Calculated properties

Formula; Symmetry; Functional; Remark; Energy of mixing from TaFeSb and TaFeBi in the F-43m structure [meV/atom]
Ta2Fe2BiSb; P-4m2; DFT-LDA; doubtful: it includes the strain energy of another functional's geometry; 5.067